Q: What does LAK on r²SCAN geometries give for a Zn atom (bonded to 4 O; 3.95 Å from the defect) at an O vacancy (charge 0; the missing O was bonded to 2 In and 1 Ga; nearest metals Ga at 1.5 Å, In at 1.8 Å, In at 2.4 Å, Zn at 3.2 Å and Zn at 3.2 Å) in amorphous InGaZnO4 (cooled at 3 K/ps) (remark: such values missed their lab check; a learned potential made the glass)?
A: The C_Q(⁶⁷Zn) is 10.8 MHz.

Q: What does transition-state theory on optB88-vdW//r²SCAN+rVV10 give for the reaction Mo(C6H6)2 → C12H11Mo* + H* (by C-H scission, on the surface's metal atoms) on bare TiN(100) (1.16 nm² cell, gas at 10 Pa) (remark: r2SCAN+rVV10 missed its lab check on sticking probabilities; a structure isn't fully relaxed)?
A: The log10(k_rev/s⁻¹) at 250 °C is -13.4 and the log10 of the reactive sticking probability at 250 °C is -6.4.

Task: estimate the HSE06 ΔSCF on r²SCAN+rVV10 geometries result for an O atom (bonded to C, and to Al of the surface; accepting an H bond from O) of intact adsorbed acetylacetone (enol) on clean α-Al2O3(0001) surface (θ = 0.73 nm⁻²) (remark: at best metastable, as a reacted form is lower; less sure, as electrons probably drifted into a level that the hole pulls down).
Answer: BE(O 1s) relative to E_vac of the surface prior to adsorption (single-line experimental calibration) 538.05 eV and O 1s chemical shift referenced to the substrate's own O 1s line 2.81 eV

Q: What does PBE0-D3(BJ) give for gaseous Zn(acac)2(PMe3) (acac: acetylacetonato)?
A: The μ is 3.40 D, the energy of the highest-lying occupied molecular orbital is -6.03 eV, the theoretical HOMO-LUMO separation is 5.36 eV, the ZPE is 889.5 kJ/mol, the molar entropy under standard conditions of pressure, 298 K is 738 J/(mol K) and the harmonic vibrational frequency of the most intense IR band is 1660 1/cm.

Task: estimate the harmonic transition-state theory on optB88-vdW//rev-vdW-DF2 result for the surface reaction RhCl(PF3)2(ads) + AlH2(ads) → Rh(PF3)2(ads) + AlH2Cl(ads) on Rh(111) (remark: the same calculation in rev-vdW-DF2 missed its lab check on barriers; a bond is so stretched that an adsorbate may be little more than its pieces).
Answer: base-10 logarithm of the per-site forward rate constant in s⁻¹ at 200 °C and unit coverages 10.9, base-10 logarithm of the per-site forward rate constant in s⁻¹ at 300 °C and unit coverages 11.2, base-10 logarithm of the per-site forward rate constant in s⁻¹ at 400 °C and unit coverages 11.5 and log10 of the backward rate constant in site⁻¹ s⁻¹ at 300 °C and unit coverages 4.6

Task: estimate the LAK + Landauer transport result for the Σ3 (110)/(114)[1-10] asymmetric tilt interface of CsCl-structured IrAl (remark: the same calculation in r2SCAN missed its lab check on pure metals' clean boundaries).
Answer: resistance–area product (RA) 12.6 fΩ m², 1 − T̄ for electrons incident from the (110) grain (T̄ = mean transmission probability) 77.9 %, 1 − T̄ for electrons incident from the (114) grain (T̄ = mean transmission probability) 78.1 % and Landauer conductance divided by cross-sectional area 0.06215 ×10¹⁵ S/m²

Q: What does RPBE ΔSCF on r²SCAN+rVV10 geometries give for a C atom (bonded to 3 H and N; C-N 1.45 Å; one of 4 alike) of intact adsorbed ZrCp(NMe2)3 on (111) surface of iridium with 25% of its fcc hollows occupied by oxygen in a 2×2 superstructure (θ = 0.98 nm⁻²) (remark: its lab check passed, but had no case like this; the hole is probably overscreened in this small cell; a charge-transfer final state, so the main line may lie higher)?
A: The C 1s binding energy (referenced to the Fermi level, calibrated to one measured line) is 285.45 eV.

Q: What does PBE0-D3(BJ)/SMD//B3LYP-D4 give for the aqueous oxidation of the Si-H bond of Si(NH2)3-H (a cluster model of hydrogen-rich nitride or polysilazane) by peracetic acid (3 additional explicit water molecules, 1 M etchant, stepwise oxidation) (remark: this method missed its lab check; the change with temperature is unreliable; probably overstates the barrier, as another protonated group would leave first)?
A: The log10 k (Eyring, per bond, k in s⁻¹, 80 °C, 1 M etchant) is 7.5.

Task: estimate the DD-PBE0 result for F on O's site in amorphous In-Ga oxide (In:Ga = 1:2) (at an O site originally bonded to Ga at 1.88 Å, Ga at 1.91 Å, Ga at 1.95 Å, Fermi level at the conduction band minimum, against ½F2 and ½O2) (remark: a learned potential made the glass; not checked against measurements; one site in one model).
Answer: formation energy of the defect in the +1 charge state -0.02 eV and formation energy of the defect in the -1 charge state 0.76 eV

Task: estimate the vdW-DF2 result for WCl6 adsorbed on bare NiAl(110) (coverage 1.08 per nm², reacted: split into WCl4 (on Al and Ni) and 2 × Cl (on Al and Ni), 2 W-Cl bonds opened) (remark: the same calculation in r2SCAN+rVV10 missed its lab check; other products may be lower).
Answer: energy of reactive adsorption from the gas phase, negative for exothermic adsorption -2.23 eV

Q: What does RPBE-D3//r²SCAN+rVV10 give for CF3COOH on clean Cu2O(111) (intact molecule, surface coverage 0.81 nm^-2) (remark: not checked against measurements; at best metastable, as a reacted form is lower in r2SCAN+rVV10)?
A: The ΔE_ads (negative means binding) is -0.56 eV.

Q: What does scalar-relativistic r²SCAN give for an isolated pair of neutral N and Ba atoms (lowest electronic state found, relative to the separate atoms) (remark: not checked against measurements)?
A: The interaction energy at a separation of 1.8 Å is -2.736 eV.

Q: What does HSE06 on r²SCAN+rVV10 geometries give for HfO2 with molybdenum on 6.25% of its cation sites and charge-compensating vacancies on 3.12% of its cation sites, in the polar orthorhombic Pca2_1 phase (fully relaxed, single Hf29Mo2O64 SQS) (remark: not checked against measurements)?
A: The theoretical VBM–CBM gap (counting any defect levels) is 3.0 eV.

Q: What does LAK on r²SCAN geometries give for an In atom (neighbours O at 2.06, 2.09, 2.14, 2.21 and 2.35 Å; nearest metal Ga at 2.92 Å; 2.71 Å from the defect) at an O vacancy (charge +1; the missing O was bonded to 3 In and 1 Zn; nearest metals In at 2.1 Å, In at 2.3 Å, Zn at 2.6 Å, In at 2.7 Å and Zn at 2.9 Å) in amorphous oxide with a metal composition of In:Ga:Zn = 3:1:1 (remark: not checked against measurements; a learned potential made the glass; it may ionize in a larger cell; the isotropic part lacks core polarization; this form is never the stable one in HSE06)?
A: The a_iso(¹¹⁵In) is 192 MHz, the smallest-magnitude principal value of the ¹¹⁵In hyperfine tensor is 190 MHz, the intermediate-magnitude principal value of the ¹¹⁵In hyperfine tensor is 191 MHz and the ¹¹⁵In A-tensor principal value (largest by absolute value) is 197 MHz.

Q: What does ωB97M-V//ωB97X-D3(BJ) give for the gas-phase dissociation RuCpEt(CO)⁻ (rearranged) → RuCp(CO)⁻ + C2H5 (remark: not checked against measurements)?
A: The D(0 K) is 2.56 eV.

Task: estimate the rev-vdW-DF2 result for an ordered monolayer of the phosphonic acid C18H39O3P (R-PO(OH)2 → RPO3H* + ½ H2, R = octadecyl) on pristine (111) facet of Au (3.92 molecules/nm², 2 per cell) (remark: not checked against measurements; without the herringbone reconstruction).
Answer: monolayer formation energy per molecule from the uncoated substrate and the vapor (negative values favorable) -1.85 eV, SAM formation energy per area vs the unfunctionalized surface and gas-phase precursor (favorable when negative) -7.3 eV/nm² and φ (uncoated substrate) 5.49 eV

Task: estimate the DFT-r2SCAN result for a complex of gallium at a substitutional site and an interstitial carbon atom in silicon (Si) (total magnetization (μB): 1 for q = 0, 0 for q = -1, metastable minimum for q = 0) (remark: such values missed their lab check).
Answer: relaxation energy in charge state 0, from the equilibrium geometry of charge state -1 0.08 eV, Huang–Rhys factor in charge state 0, starting from the geometry of charge state -1 3.0, energy of the effective phonon mode at charge 0, 1D configuration coordinate for the 0/-1 transition 28 meV, relaxation energy in charge state -1, from the equilibrium geometry of charge state 0 0.09 eV, Huang–Rhys factor in charge state -1, starting from the geometry of charge state 0 3.1 and energy of the effective phonon mode at charge -1, 1D configuration coordinate for the 0/-1 transition 28 meV

Q: What does r²SCAN+rVV10 give for the 5-cation-layer free-standing (001) slab of α-PbO2-structured GeO2 (Pbcn) (indices based on a 4.3 × 5.3 × 4.8 Å unit cell, bare surfaces) (remark: not checked against measurements)?
A: The distance between cation planes 1 and 2, counting inward from the surface (average of top and bottom faces) is 2.400 Å and the distance between cation planes 2 and 3, counting inward from the surface (average of top and bottom faces) is 2.398 Å.

Q: What does ωB97M-V//r²SCAN+rVV10 give for the reaction O-[C4H12NSi]* + HfCp2Me2 → O-Hf(C5H5)2Me* + [C4H12NSi]Me (HfCp2Me2 = bis(cyclopentadienyl)dimethylhafnium) at a full inhibitor layer of bis(dimethylamino)dimethylsilane (bound by SiMe2(NMe2)2 + H* → SiC4H12N* + C2H7N; 1.7 per nm²) on a-HfO2 with a surface OH coverage of 6.7 per nm² (1.19 nm² of surface per supercell) (remark: not checked against measurements; a higher saddle may lie on the way; from a constrained structure, not a true saddle; one patch of a glass that a learned potential made)?
A: The ΔETS (vs. separated reactants) is 2.55 eV and the activation barrier relative to the adsorbed state is 3.31 eV.

Q: What does DFT (LDA) give for Mn substituting for Cu at the (211) twin boundary in θ-CuAl2 (solute concentration per unit boundary area: 2.71 nm⁻²) (remark: may include another fault beside the boundary; the functionals differ on the solute's moment)?
A: The local magnetic moment on the Mn solute is 1.11 μ_B.

Task: estimate the DFT (LDA) result for a stack of α-In2Se3-type Ga2Se3 (fourfold side down), α-In2Se3-type Ga2Se3 (fourfold side up) and α-In2Se3-type Ga2Se3 (fourfold side down) (bottom to top) in AbBcA BcAaB AbBcA stacking (sites lettered from the bottom, anions in capitals) (remark: not checked against measurements).
Answer: change in average atomic-site electrostatic potential from layer 1 to layer 2 (numbered from the bottom up) 1.8 mV and change in average atomic-site electrostatic potential from layer 2 to layer 3 (numbered from the bottom up) -16.6 mV

Q: What does rev-vdW-DF2 give for the reaction Ta(CH3)3* → Ta(CH3)2* + CH3* on N-terminated ε-TaN(10-11) (remark: this method puts whole depositions too far uphill)?
A: The ΔE of reaction with adsorbates at infinite separation is -0.39 eV.

Task: estimate the LAK on r²SCAN geometries result for a Ga atom (bonded to 4 O; 3.28 Å from the defect) at interstitial H (charge -1; as H on metal; nearest metals Ga at 1.6 Å, In at 2.1 Å, Ga at 2.9 Å, Ga at 3.3 Å and Ga at 3.7 Å) in amorphous oxide with a metal composition of In:Ga:Zn = 2:1:1 (remark: such values missed their lab check; a learned potential made the glass; usually not the lowest form at this charge; includes a lasting rearrangement of the glass).
Answer: C_Q(⁷¹Ga) 4.9 MHz

Q: What does DFT-HSE06 give for m-ZrO2 (P21/c) with Ge on 12.5% of cation sites, arranged so the dopants fill neighbouring cation planes in turn, the planes normal to the polar phase's b axis (unstrained Zr28Ge4O64 supercell) (remark: not checked against measurements)?
A: The shortest lattice parameter of the pseudocubic cell is 5.090 Å, the intermediate pseudocubic lattice parameter is 5.118 Å and the largest pseudocubic lattice parameter is 5.357 Å.

Task: estimate the HSE06 on r²SCAN geometries result for an O atom (bonded to 2 Ga and 1 Zn; 2.62 Å from the defect) at interstitial H (charge -1; as a hydroxyl; nearest metals Zn at 2.4 Å, Ga at 2.4 Å, Zn at 2.4 Å, Zn at 2.7 Å and Zn at 2.7 Å) in amorphous Ga-Zn mixed oxide with a molar Ga-to-Zn ratio of 1:2 (remark: such values missed their lab check; a learned potential made the glass; metals trap two of the electrons, and in HSE06 such forms are almost never as stable as charge +1).
Answer: ¹⁷O C_Q 5.89 MHz

Q: What does DFT-HSE06 give for a ruthenium-electrode MIM stack, Ru(0001)/a-HfO2/Ru(0001) (interface (1)) (remark: one small model of the interface; run without spin; this method failed its lab check)?
A: The ΦBn = EC(oxide) − EF(metal) is 2.34 eV.

Q: What does DFT-r2SCAN give for tantalum vacancy hopping in tantalum disilicide (TaSi2) (P6222, hexagonal) (self-diffusion, chemical potential range limited by elemental solids or spontaneous vacancy formation, neighboring compounds on the phase diagram disregarded) (remark: this method missed its lab check; diffusion in real samples may be far faster)?
A: The Ta-rich activation energy for diffusion via equilibrium vacancies is 9.08 eV and the Si-rich activation energy for diffusion via equilibrium vacancies is 7.70 eV.

Task: estimate the DFT-r2SCAN result for a Ga atom (with a share of the trapped electrons; neighbours O at 1.84, 1.94, 2.04 and 2.12 Å; nearest metal In at 2.76 Å; 1.73 Å from the defect) at an O vacancy (charge 0; the missing O was bonded to 3 In and 1 Ga; nearest metals Ga at 1.7 Å, In at 2.0 Å, In at 2.5 Å, In at 2.7 Å and In at 3.2 Å) in amorphous In-Ga mixed oxide with a molar In-to-Ga ratio of 1:1 (remark: not checked against measurements; a learned potential made the glass; it may ionize in a larger cell; with the core hole its sign may differ).
Answer: initial-state Ga 1s binding energy relative to the average for gallium in the defect-free film -0.04 eV and initial-state ΔBE(Ga 1s) vs. the same atom without the defect 0.16 eV

Task: estimate the DFT-PBEsol result for Ta,N-codoped monoclinic HfO2 (P21/c) with Ta on 6.25% of cation sites and N on 3.12% of anion sites (fully relaxed, single Hf30Ta2O62N2 SQS) (remark: not checked against measurements).
Answer: energy relative to the polar orthorhombic Pca2_1 phase -69.3 meV per formula unit

Task: estimate the r²SCAN+SOC result for SrAuIn (Pnma, orthorhombic) (after r2SCAN structural relaxation, unit cell with b < a < c).
Answer: areal ballistic conductance for transport normal to the (001) plane 0.262 ×10¹⁵ S/m², areal ballistic conductance for transport normal to the (100) plane 0.199 ×10¹⁵ S/m², areal ballistic conductance for transport normal to the (010) plane 0.288 ×10¹⁵ S/m², areal ballistic conductance for transport normal to the (110) plane 0.273 ×10¹⁵ S/m², areal ballistic conductance for transport normal to the (101) plane 0.239 ×10¹⁵ S/m² and areal ballistic conductance for transport normal to the (011) plane 0.292 ×10¹⁵ S/m²

Task: estimate the vdW-DF2 result for Ga(iPr)3 adsorbed on bare Cu(111) (intact molecule, surface coverage 0.67 nm^-2) (remark: the same calculation in r2SCAN+rVV10 missed its lab check; at best metastable, as a reacted form is lower in r2SCAN+rVV10).
Answer: ΔE_ads (negative means binding) -0.73 eV

Task: estimate the ωB97M-V//ωB97X-D3(BJ) result for gaseous RhF(CO)3 (name: tricarbonylfluororhodium).
Answer: RMS radius of the excess-electron orbital in the relaxed anion 2.1 Å